First-principles data

| Crystal | Space group | System | Functional | Remark | Three-axis average of the transverse orbital MR at a field-mean free path product of 100 T nm [%] | Three-axis average of the transverse orbital MR at a field-mean free path product of 1000 T nm [%] | Orbital Δρ∥/ρ0 averaged over three axes at Bℓ = 100 T·nm [%] | Orbital Δρ∥/ρ0 averaged over three axes at Bℓ = 1000 T·nm [%] |
|---|---|---|---|---|---|---|---|---|
| LuNiPb intermetallic | No. 189 | DFT-r2SCAN optimised crystal structure | r2SCAN + SOC + Boltzmann transport with a constant mean free path | not checked against measurements | 0.93 | 35 | 0.31 | 14 |
| yttrium rhodium boride YRh4B4 | No. 137 | DFT-r2SCAN optimised crystal structure | PBEsol + Boltzmann transport with a constant mean free path | not checked against measurements | 2.2 | 42 | 1.1 | 16 |
| Y5Ir2 intermetallic | No. 15 | r²SCAN geometry, b < c < a setting | r2SCAN + Boltzmann transport with a constant mean free path | not checked against measurements | 5.3 | 110 | 2.6 | 40 |
| KAu5 | P6/mmm | r2SCAN structure | LAK + Boltzmann transport with a constant mean free path | not checked against measurements | 2.3 | 49 | 1.1 | 19 |
| Li2ZnSi | P63/mmc | r2SCAN structure | r2SCAN + Boltzmann transport with a constant mean free path | not checked against measurements | 2.4 | 54 | 0.22 | 3.3 |
| AgMo6Se8 Chevrel phase | - | DFT-r2SCAN optimised crystal structure | r2SCAN + Boltzmann transport with a constant mean free path | not checked against measurements | 1.5 | 49 | 0.98 | 25 |
| La3Sn5 | Cmcm | r2SCAN structure, axes b < a < c | LAK + Boltzmann transport with a constant mean free path | not checked against measurements | 4.8 | 87 | 2.8 | 39 |
| potassium gold germanide K4Au7Ge2 | No. 166 | DFT-r2SCAN optimised crystal structure | r2SCAN + Boltzmann transport with a constant mean free path | not checked against measurements | 1.7 | 40 | 1.1 | 32 |
| L21 Ru2NbAl | - | DFT-r2SCAN optimised crystal structure | LAK + Boltzmann transport with a constant mean free path | not checked against measurements; its Fermi surface is small, so slight doping could change this greatly; it has a gap, or nearly one, in some functional, so may be no metal | 6.6 | 360 | 0.52 | 1.8 |
| LaPd5 | P6/mmm | r2SCAN structure | PBEsol + Boltzmann transport with a constant mean free path | not checked against measurements | 3.9 | 68 | 1.9 | 25 |
| LuRh3B2 | P6/mmm | r2SCAN structure | LAK + Boltzmann transport with a constant mean free path | not checked against measurements | 1.6 | 48 | 0.78 | 16 |
| AlB2-type MgB2 | P6/mmm | r2SCAN structure | PBEsol + Boltzmann transport with a constant mean free path | not checked against measurements | 0.22 | 13 | 0.062 | 3.7 |
| scandium ruthenium phosphide ScRuP | No. 189 | DFT-r2SCAN optimised crystal structure | r2SCAN + SOC + Boltzmann transport with a constant mean free path | not checked against measurements | 0.45 | 31 | 0.32 | 18 |
| CaZnPb intermetallic | No. 194 | DFT-r2SCAN optimised crystal structure | HSE06 + Boltzmann transport with a constant mean free path | not checked against measurements | 3.0 | 140 | 0.59 | 9.8 |
| SrMgPt | Pnma | r2SCAN structure, axes b < a < c | LAK + Boltzmann transport with a constant mean free path | not checked against measurements | 2.3 | 51 | 0.88 | 12 |
| Y3Cu4Sn4 intermetallic | No. 71 | r²SCAN geometry, a < b < c setting | r2SCAN + SOC + Boltzmann transport with a constant mean free path | not checked against measurements | 1.6 | 41 | 0.47 | 10 |
| zirconium niobium phosphide ZrNbP | No. 62 | crystal structure from r2SCAN, cell edges b, a, c in order of increasing length | LAK + Boltzmann transport with a constant mean free path | not checked against measurements | 3.5 | 96 | 1.4 | 24 |
| YZn12 intermetallic | No. 139 | DFT-r2SCAN optimised crystal structure | HSE06 + Boltzmann transport with a constant mean free path | not checked against measurements | 3.0 | 73 | 1.9 | 31 |
| BaNi12B6 | R-3m | r2SCAN structure | r2SCAN + SOC + Boltzmann transport with a constant mean free path | not checked against measurements | 2.1 | 47 | 0.94 | 19 |
| L21 Ni2TiGa | - | DFT-r2SCAN optimised crystal structure | HSE06 + Boltzmann transport with a constant mean free path | not checked against measurements; the lattice has imaginary phonons at 295 K in one or more functionals | 1.4 | 33 | 0.95 | 13 |
| TaNiP2 | Pnma | r2SCAN structure, axes b < a < c | HSE06 + Boltzmann transport with a constant mean free path | not checked against measurements | 1.6 | 52 | 0.81 | 23 |
| MgHg | Pm-3m | r2SCAN structure | r2SCAN + SOC + Boltzmann transport with a constant mean free path | not checked against measurements | 1.3 | 37 | 0.56 | 18 |
| chromium boride Cr2B | No. 140 | DFT-r2SCAN optimised crystal structure | r2SCAN + Boltzmann transport with a constant mean free path | not checked against measurements; the lattice has imaginary phonons at 295 K in one or more functionals | 1.9 | 44 | 1.0 | 19 |
| YNiAl3 intermetallic | No. 62 | crystal structure from r2SCAN, cell edges b, a, c in order of increasing length | r2SCAN + SOC + Boltzmann transport with a constant mean free path | not checked against measurements | 3.5 | 67 | 0.62 | 9.0 |